{"compound": "triclinic ordered HgTe0.5S0.5", "space_group": "P1", "method": "LDA", "remark": "doubtful: it includes the strain energy of another functional's geometry", "energy of mixing ΔE_mix (reference states: HgTe and HgS, both in space group P3221) [meV atom⁻¹]": 31.64}